LDA gives AgAlSeSO8 (space group #8) (remark: doubtful: it includes the strain energy of another functional's geometry) a mixing enthalpy with respect to C2/m AgAlSe2O8 and C2/m AgAlS2O8 of 6.521 meV/atom. PBEsol gives a neutral Pd vacancy in Mg4Pt2PdAg (space group R-3m) (32-atom cell) a mean density of states in a window of roughly ±0.4 eV centred on E_F of 0.331 states/eV per atom. r²SCAN gives a gold-on-palladium substitution (next to 3 Ga, 4 Pd, 3 Sc and 1 Zr) in ScZrPd4Ga2 (space group #187) (1-in-16 replacement) a lattice parameter a of 4.290 Å, a length of lattice vector c of 8.581 Å, an average distance from the dopant site to its 11 nearest neighbors of 2.822 Å and a change in average atomic volume of 0.517 %. PBEsol gives Ca3Cu4Si2 (space group #12) a mean density of states in a window of roughly ±0.2 eV centred on E_F of 0.429 states/eV per atom, a VRH shear modulus G of 26.30 GPa, a Young's modulus E in the Hill approximation of 68.69 GPa, a Poisson's ratio (Voigt–Reuss–Hill average) of 0.306, an aggregate compressional wave velocity V_P of 4.739 km s⁻¹ and a v_t (polycrystal) of 2.505 km s⁻¹. AM05 predicts that a lead-on-silicon substitution (site 2 of 2) in SnSiGe2 (space group #115) (1-in-6 replacement) (remark: doubtful: it includes the strain energy of another functional's geometry) has an energy of substitution of 0.5 eV. HSE06 predicts that Li2Cu6ZrTiTe8 (space group F-43m) has an energy at which optical absorption first reaches 10 per micrometre of 2.419 eV, a reflectivity R(λ = 589 nm) of 29.66 %, a refractive index at 589 nm of 3.392, an optical extinction coefficient at a wavelength of 589 nm of 0.007, a refractive index at 193 nm of 1.943 and an optical extinction coefficient at a wavelength of 193 nm of 1.568. HSEsol gives the (100) facet of TaNbSn (space group #107) (12.3 Å thick film) a mean density of states in a window of roughly ±0.2 eV centred on E_F of 0.407 states/eV per atom. PBEsol predicts that a cesium-on-potassium substitution (10-fold site) in K5PdO2Br (space group #123) (1-in-20 replacement) has an energy of substitution of 0.1 eV. r²SCAN gives the (100) facet of HfZrCoSi2 (space group #119) (3.8 Å thick film) (remark: doubtful) a work function Φ of 3.6 eV. HISS gives AsTe (space group #225) a cell volume per atom of 25 Å³ per atom. r²SCAN gives an aluminum-on-gallium substitution (site 3 of 3) in a sheet of InGa3Se4 (1-in-12 replacement) (remark: doubtful) a conduction band minimum below the vacuum level of 3.9 eV. HISS gives a (001) film of HfZr2Rh3 (slab thickness of about 15 Å, indexed in the ordered cell, Rh atoms nearest the surface replaced with Ir) a theoretical band gap of 0.0 eV. PET-OMAD-S (machine-learned potential) predicts that MgHg3SeTe3 (space group #160) has a cell volume per atom of 33 Å³ per atom. LDA predicts that ScCuZnAl (space group #216) has a mean density of states in a window of roughly ±0.4 eV centred on E_F of 0.301 states/eV per atom. HSE06+D3 predicts that Hf2S3Te (space group C2/m) has a theoretical band gap of 0.5 eV. r2SCAN+SOC predicts that a tantalum-on-niobium substitution (site 1 of 2) in NbIr (space group #51) (1-in-12 replacement) has an energy of substitution of -0.1 eV. r2SCAN+SOC predicts that a neutral tungsten antisite on the titanium site in TiTaW2 (space group #99) (32-atom simulation cell, with respect to the elemental phases) (remark: doubtful: it includes the strain energy of another functional's geometry) has a defect formation enthalpy ΔH_f of -0.5 eV. HSE06+D3(BJ) predicts that a sheet of ZrSeTe (space group P63mc) (1 layer) has a theoretical band gap of 0.4 eV. PBEsol gives a neutral Se vacancy (next to 2 Mg and 4 Pb) in MgPbSe2 (space group P-1) (32-atom cell, from the pure elements) a defect formation enthalpy ΔH_f of 2.4 eV. PBEsol predicts that the (100) facet of Pd7In (space group #139) (7.8 Å thick film) has a work function Φ of 5.0 eV. LDA predicts that a (001) film of Fe4Zn3 (around 10 Å thick, {100} surface in the parent cubic setting, substitutional Hg on the outermost Zn sites) has a magnetic moment per atom of 1.0 Bohr magnetons per atom. r²SCAN gives the (010) facet of CoSn4 (space group #68) (17.2 Å thick film) (remark: doubtful: this method may have relaxed the cell to another structure than the given one) a surface formation energy of 0.5 J/m². r²SCAN predicts that CoNiPt2 (space group #123) (remark: doubtful: it includes the strain energy of another functional's geometry) has a mixing enthalpy with respect to P4/mmm CoPt and P4/mmm NiPt of 0.208 meV/atom. r²SCAN gives the (100) facet of CdIn2GeAs4 (space group #121) (6.0 Å thick film) an E_vac − E_VBM of 5.1 eV. In the lab, ZnS (F-43m) shows a band gap of 3.66 eV (zincblende, 300 K, direct). HSE12s gives zinc-blende ZnS (space group F-43m) a theoretical max. energy gap near E_F of 3.560 eV and a theoretical ε(lowest unoccupied) − ε(highest occupied) of 3.560 eV. r²SCAN gives the (100) facet of Cd2HgS3 (space group #36) (12.4 Å thick film) a conduction band minimum below the vacuum level of 4.5 eV. r2SCAN+rVV10 predicts that Ni6AuCu2Sn3 (space group #139) has a mean density of states in a window of roughly ±0.4 eV centred on E_F of 0.533 states/eV per atom. AM05 gives Sn substituting for Sb in Sr4SbTe3 (space group Pm-3m) (1 in 4) a mean density of states in a window of roughly ±0.4 eV centred on E_F of 0.489 states/eV per atom. r²SCAN predicts that the (110) surface of ScHfCuGa (space group F-43m) (6.9 Å film) has an average distance from each atom to its closest neighbor of 2.740 Å, a distance between the top and bottom atomic planes of the slab of 4.943 Å and a minimum atomic pair distance r_min of 2.578 Å. LDA gives CrMoAs2 (space group #26) (remark: doubtful: it includes the strain energy of another functional's geometry) a formation energy from the elements of -0.2 eV per atom. HSE03 predicts that the (110) facet of ZrNb2Mo (space group #123) (4.6 Å thick film) has a mean density of states in a window of roughly ±0.2 eV centred on E_F of 1.173 states/eV per atom. v2-sregTM gives the (11-20) surface of PdPtGe (space group P3m1) (8.1 Å film) (remark: doubtful) a mean density of states in a window of roughly ±0.2 eV centred on E_F of 0.509 states/eV per atom.